DFT results

- Cs2WO3 (space group Immm): r2SCAN+rVV10 theoretical density 6.34 g/cm3, energy above the convex hull of competing phases 265 meV per atom, cohesion energy 4.92 eV atom⁻¹, DOS at the Fermi level 0.10 per eV per atom
- manganese(IV) sulfate (space group P-3): r2SCAN+U+rVV10 theoretical density 3.21 g/cm3, energy above the convex hull of competing phases 24 meV per atom
- TiMnIr2 (space group Fm-3m): DFT (r2SCAN) theoretical density 13.97 g/cm3, energy above the convex hull of competing phases -53 meV per atom, cohesion energy 6.32 eV atom⁻¹, DOS at the Fermi level 0.12 per eV per atom
- CuSb (space group Pmma): DFT (r2SCAN) theoretical density 7.27 g/cm3, energy above the convex hull of competing phases 76 meV per atom, cohesion energy 3.14 eV atom⁻¹, DOS at the Fermi level 0.27 per eV per atom